DFT results

compound	symmetry	lab value	functional	result
Y<sub>3</sub>Al<sub>2</sub>Si<sub>4</sub>	P-6m2	-	anisotropic Eliashberg theory in r2SCAN	superconducting transition temperature from anisotropic Eliashberg theory with the r2SCAN functional 3.9 K
ThSnAs	P4/nmm	-	r2SCAN+rVV10	E<sub>form</sub> -1.03 eV atom⁻¹
InPb	R-3m	-	PBEsol	logarithmic average phonon frequency ω<sub>log</sub> with spin-orbit coupling 4.4 meV; clean-limit London penetration depth with spin-orbit coupling 40 nm; coherence length ξ of the defect-free superconductor with spin-orbit interaction 103 nm; superconducting gap anisotropy on the Fermi surface including spin-orbit coupling 24 %; λ<sub>ep</sub>⟨(ħω)²⟩ including spin–orbit effects 48 meV²
LiCrS<sub>2</sub>	P-3m1	density 3.26 g/cm³ (ordered NiAs type, X-ray density, X-ray diffraction)	r²SCAN	mass density 3.25 g/cm3; energy relative to competing phases -79 meV/atom; atomization energy per atom 4.04 eV atom⁻¹
Lu2InH2	I4/mmm	-	r²SCAN	V/N 16.0 Å³ per atom
LiBaF<sub>3</sub>	Pm-3m	-	r²SCAN	high-frequency relative permittivity 2.50; frequency of the lowest-lying optic mode at the zone centre 138 cm⁻¹; highest Γ-point phonon frequency including LO–TO splitting 501 cm⁻¹
Li<sub>2</sub>CaSiO<sub>4</sub>	Pmc2<sub>1</sub>	-	r2SCAN, of the electrons alone, at long wavelengths	refr. index 1.689; birefringence 0.001
Zn<sub>2</sub>SeCl<sub>2</sub>	P-4m2	-	r2SCAN+rVV10	mass density 4.04 g/cm3; energy relative to competing phases 17 meV/atom; atomization energy per atom 2.91 eV atom⁻¹